Computed values

cadmoselite (CdSe), Ga_Cd, site fraction 1/18 by HLE16 → theoretical maximum bandgap in the neighbourhood of the Fermi energy 1.620 eV, theoretical gap between the highest occupied and lowest unoccupied levels 0.000 eV [experimental value: undoped CdSe (P63mc): band gap 1.7 eV (300 K)]
Zr4GeP2 in P21/m, neutral V_P, 28-atom host supercell by DFT-r2SCAN → average outward breathing displacement of the defect's nearest neighbours -0.042 Å, largest displacement of a host atom 0.249 Å
ThCrS3 in Pnma, (100) surface, 14.2 Å film by DFT-PBEsol (remark: not the ground state) → work function φ 4.44 eV
TaMoSiC3 in Cm by AM05 → theoretical band gap 0.00 eV
ScBr3 in R-3, isolated sheet, 3L by HSE06+D3 (remark: doubtful: the cell may not be fully relaxed) → electron affinity χ 3.66 eV
Sc5CN4(001) slab in I4/m, 4.5 Å thick layer by DFT-PBEsol → DOS near EF (about ±0.2 eV) 0.422 states/eV per atom
RbBr2Cl in Cm, (010) surface, 7.7 Å film by DFT-PBEsol (remark: doubtful) → vertical distance between the film's topmost and bottommost nuclei 4.779 Å
Na3SbCo2O6 in C2/m, (010) surface, 9.1 Å film by DFT-PBEsol → electron affinity χ 3.08 eV
ilmenite NiTiO3, As_Ni, site fraction 1/8 by DFT-PBEsol (remark: not the ground state) → substitutional energy 0.56 eV
Ni2AuCu8(001) slab in C2/m, 11.0 Å thick layer by DFT-PBEsol → surface formation energy 2.34 J/m²
Sc5In4Ga in P4/mmm by MS1 → DOS near EF (about ±0.2 eV) 0.796 states/eV per atom
Ti4Nb4Rh in I4/mmm, neutral V_Ti, 27-atom host supercell by OFR2 → DOS near EF (about ±0.4 eV) 1.301 states/eV per atom
LaAl3Ge2 in P63/mmc, neutral Al_La, pure-element reservoirs, 48-atom supercell by N12 (remark: doubtful: it includes the strain energy of another functional's geometry) → E_form 4.31 eV
ZrV4Ru5(110) slab in P4/mmm, 6.3 Å thick layer by r2SCAN+D3(BJ) → work function φ 4.56 eV
Zr4GaGe7 in C2, Hf_Zr (next to 10 Ge), site fraction 1/16 by DFT-PBEsol → DOS near EF (about ±0.4 eV) 0.236 states/eV per atom
La3AuS6 in P-1, Y_La (7-fold site), site fraction 1/9 by MACE-MPA-0 (machine-learned potential) → substitutional energy 0.47 eV
CrTe2I in C2/m, isolated sheet, layer number N = 1 by DFT (LDA) → electron affinity χ 4.61 eV
SrRhF6(11-20) slab in R-3m, 10.8 Å thick layer by DFT-r2SCAN (remark: doubtful: the smearing may have much effect on the result) → electron affinity χ 7.70 eV
Sc5CCl8 in C2/m, S_Cl (site 2 of 4), site fraction 1/16 by DFT (LDA) → DOS near EF (about ±0.4 eV) 0.365 states/eV per atom
RbMgCrF6(11-20) slab in P312, 7.8 Å thick layer by SevenNet-0 (machine-learned potential) → surface formation energy 0.58 J/m²
Ca10Bi4O3 in I4/mmm by DFT-PBEsol → DOS near EF (about ±0.4 eV) 0.500 states/eV per atom
YbPt2B(11-20) slab in P6222, 6.2 Å thick layer by HISS → work function φ 3.93 eV
Pt8Al, slab model of the (100) surface, approx. thickness: 8 Å, orientation: {110} (parent cubic basis), substitution: Ni for outermost Pt by v2-sregTM → magnetic moment 0.37 μB per atom
Sc4NiCu2Ga(11-20) slab in R-3m, 4.5 Å thick layer by DFT-PBEsol → DOS near EF (about ±0.2 eV) 1.077 states/eV per atom
chalcopyrite AgGaS2 in I-42d by DFT-HSE06 → theoretical maximum bandgap in the neighbourhood of the Fermi energy 2.274 eV, theoretical gap between the highest occupied and lowest unoccupied levels 2.274 eV [experimental value: band gap 2.75 eV (298 K)]
La2YIn3SeS5 in Cm by SevenNet-l3i5 (machine-learned potential) → cell volume per atom 29.1 Å³/atom
NbRh2Cu in P4/mmm, neutral B interstitial, 32-atom cell by DFT-HSE06 → DOS near EF (about ±0.4 eV) 0.429 states/eV per atom
Cu3Sn in P63/mmc, Pt_Sn, site fraction 1/6 by DFT-PBEsol (remark: doubtful) → substitutional energy -0.18 eV
GaGe2Bi(110) slab in I-42d, 8.5 Å thick layer by HSEsol → DOS near EF (about ±0.2 eV) 0.087 states/eV per atom
Si2GeSn in P-3m1, Bi substituting for Ge, 1 in 8 by PET-OMat-S (machine-learned potential) → substitutional energy 1.02 eV
SrCuGaN in P4/nmm, (100) surface, 15.0 Å film by DFT (LDA) → DOS near EF (about ±0.2 eV) 0.332 states/eV per atom
RbTl2F7(100) slab in Cmmm, 13.8 Å thick layer by DFT-HSE06 → theoretical band gap 3.82 eV